{"compound": "low-density a-InGaZnO4 (ρ = 5.53 g/cm³)", "system": "Zn atom (neighbours O at 1.91, 1.96 and 2.17 Å; H at 1.59 Å; nearest metal In at 2.96 Å; 1.59 Å from the defect) at two interstitial H from a split H2 (charge 0; as one H on metal and a hydroxyl; the metals nearest to either H are Zn at 1.6 Å, Ga at 2.4 Å, Zn at 2.5 Å, Ga at 2.6 Å and Zn at 2.7 Å)", "method": "r2SCAN", "remark": "not checked against measurements; a learned potential made the glass; with the core hole its sign may differ", "initial-state Zn 1s binding-energy shift (relative to its element's mean in the defect-free film) [eV]": 0.07, "initial-state Zn 1s binding-energy shift (relative to the same atom without the defect) [eV]": -0.97}
{"compound": "a-GaZnO (Ga:Zn = 1:2)", "system": "Zn atom (bonded to 4 O; 3.82 Å from the defect) at an O vacancy holding one H (charge -1; as H on metal; the missing O was bonded to 1 Ga and 3 Zn; nearest metals Zn at 1.8 Å, Zn at 1.9 Å, Ga at 2.3 Å, Zn at 2.4 Å and Zn at 3.3 Å)", "method": "r2SCAN", "remark": "not checked against measurements; a learned potential made the glass; metals trap two of the electrons, and in HSE06 such forms are almost never as stable as charge +1; includes a lasting rearrangement of the glass; without the cell's charged background, about 0.2 eV higher per unit of positive charge; with the core hole its sign may differ", "initial-state Zn 1s binding-energy shift (relative to its element's mean in the defect-free film) [eV]": 0.07, "initial-state Zn 1s binding-energy shift (relative to the same atom without the defect) [eV]": -0.03}
{"compound": "a-InZnO (In:Zn = 1:2)", "system": "Zn atom (neighbours O at 1.95, 1.98 and 2.04 Å; H at 1.67 Å; nearest metal Zn at 2.71 Å; 1.67 Å from the defect) at an O vacancy holding one H (charge -1; as H on metal; the missing O was bonded to 4 Zn; nearest metals Zn at 1.6 Å, Zn at 1.6 Å, Zn at 1.8 Å, Zn at 2.1 Å and Zn at 3.3 Å)", "method": "r2SCAN", "remark": "not checked against measurements; a learned potential made the glass; it may ionize in a larger cell; metals trap two of the electrons, and in HSE06 such forms are almost never as stable as charge +1; without the cell's charged background, about 0.2 eV higher per unit of positive charge; with the core hole its sign may differ", "initial-state Zn 1s binding-energy shift (relative to its element's mean in the defect-free film) [eV]": 0.56, "initial-state Zn 1s binding-energy shift (relative to the same atom without the defect) [eV]": 0.65}
{"compound": "a-InZnO (In:Zn = 1:3)", "system": "Zn atom (bonded to 4 O; 3.24 Å from the defect) at an O vacancy with one H 2.4 Å away (charge -1; as H on metal; the missing O was bonded to 1 In and 3 Zn; the metals nearest to the vacant site are In at 1.7 Å, Zn at 1.8 Å, Zn at 2.0 Å, Zn at 2.3 Å and In at 3.3 Å)", "method": "r2SCAN", "remark": "not checked against measurements; a learned potential made the glass; it may ionize in a larger cell; metals trap two of the electrons, and in HSE06 such forms are almost never as stable as charge +1; without the cell's charged background, about 0.2 eV higher per unit of positive charge; with the core hole its sign may differ", "initial-state Zn 1s binding-energy shift (relative to its element's mean in the defect-free film) [eV]": -0.26, "initial-state Zn 1s binding-energy shift (relative to the same atom without the defect) [eV]": -0.03}
{"compound": "a-InZnO (In:Zn = 2:1)", "system": "Zn atom (bonded to 4 O; to 5 O without the defect; 2.46 Å from the defect) at interstitial H (charge -1; as H on metal; nearest metals In at 1.8 Å, Zn at 2.2 Å, Zn at 2.5 Å, In at 2.7 Å and In at 3.0 Å)", "method": "r2SCAN", "remark": "not checked against measurements; a learned potential made the glass; usually not the lowest form at this charge; includes a lasting rearrangement of the glass; without the cell's charged background, about 0.2 eV higher per unit of positive charge; with the core hole its sign may differ", "initial-state Zn 1s binding-energy shift (relative to its element's mean in the defect-free film) [eV]": 0.45, "initial-state Zn 1s binding-energy shift (relative to the same atom without the defect) [eV]": 0.47}
{"compound": "amorphous In-Ga-Zn oxide (In:Ga:Zn = 1:3:2)", "system": "Zn atom (bonded to 4 O; 3.70 Å from the defect) at interstitial H (charge -1; as H on metal; nearest metals Zn at 1.6 Å, Ga at 1.9 Å, Ga at 2.7 Å, Zn at 2.7 Å and Zn at 3.6 Å)", "method": "r2SCAN", "remark": "not checked against measurements; a learned potential made the glass; usually not the lowest form at this charge; without the cell's charged background, about 0.2 eV higher per unit of positive charge; with the core hole its sign may differ", "initial-state Zn 1s binding-energy shift (relative to its element's mean in the defect-free film) [eV]": -0.35, "initial-state Zn 1s binding-energy shift (relative to the same atom without the defect) [eV]": -0.33}
{"compound": "amorphous InGaZnO_x (In/Ga/Zn molar ratio 5/1/6)", "system": "Zn atom (with a share of the trapped electrons; neighbours O at 1.92, 2.03 and 2.11 Å; nearest metal In at 2.56 Å; 1.76 Å from the defect) at an O vacancy with one H 3.7 Å away (charge -1; as H on metal; the missing O was bonded to 2 In and 2 Zn; the metals nearest to the vacant site are Zn at 1.8 Å, In at 2.0 Å, Zn at 2.3 Å, In at 2.7 Å and In at 3.4 Å)", "method": "r2SCAN", "remark": "not checked against measurements; a learned potential made the glass; it may ionize in a larger cell; metals trap two of the electrons, and in HSE06 such forms are almost never as stable as charge +1; without the cell's charged background, about 0.2 eV higher per unit of positive charge; with the core hole its sign may differ", "initial-state Zn 1s binding-energy shift (relative to its element's mean in the defect-free film) [eV]": 0.63, "initial-state Zn 1s binding-energy shift (relative to the same atom without the defect) [eV]": 0.62}
{"compound": "a-GaZnO (Ga:Zn = 1:5)", "system": "Zn atom (neighbours O at 1.75 and 1.76 Å; nearest metal Zn at 2.78 Å; 2.42 Å from the defect) at an O vacancy (charge +2; the missing O was bonded to 4 Zn; nearest metals Zn at 2.3 Å, Zn at 2.4 Å, Zn at 2.6 Å, Zn at 3.3 Å and Zn at 3.4 Å)", "method": "r2SCAN", "remark": "not checked against measurements; a learned potential made the glass; without the cell's charged background, about 0.2 eV higher per unit of positive charge; with the core hole its sign may differ", "initial-state Zn 1s binding-energy shift (relative to its element's mean in the defect-free film) [eV]": 2.41, "initial-state Zn 1s binding-energy shift (relative to the same atom without the defect) [eV]": 1.76}